Calculated properties

gas-phase reaction ReCl5 → ReCl4 + Cl by a collision-limit estimate on CCSD(T)//PBE0-D3(BJ) (remark: not checked against measurements; a ground state's spin is unsure) → log₁₀ of the upper-bound high-pressure-limit rate coefficient in s⁻¹ at 200 °C -10.6, log₁₀ of the upper-bound high-pressure-limit rate coefficient in s⁻¹ at 300 °C -5.8, log₁₀ of the upper-bound high-pressure-limit rate coefficient in s⁻¹ at 400 °C -2.4
threefold-coordinated As with a dangling bond, bonded to one As, one Ga and one In, near the interface of Al2O3 on the As-terminated In0.5Ga0.5As(001) surface, 0.9 Å into the In0.5Ga0.5As from interface 1, the upper As-terminated (001) face of In0.5Ga0.5As against Al2O3 by HSE06 (remark: one site in one model; the carrier is trapped on other atoms nearby) → net spin magnetic moment in charge state 0 1 μB, As–As bond length, the shortest bond of the As atom, in charge state 0 2.429 angstrom, IAO charge of the As atom, charge state 0 -0.17 e, Hirshfeld spin moment of the As atom carrying the most spin, charge state 0 0.56 μB